{"formula": "In4Al4NAs7", "sg": "R3m, No. 160", "xc": "MACE-MPA-0+D3(BJ) (machine-learned potential)", "atomic volume [A^3/atom]": 23.7}